Calculated properties

With PET-OMat-S (machine-learned potential), we obtain for RuNiGeSi in P21 (remark: without LO-TO splitting) a highest zone-center phonon of 411 cm-1.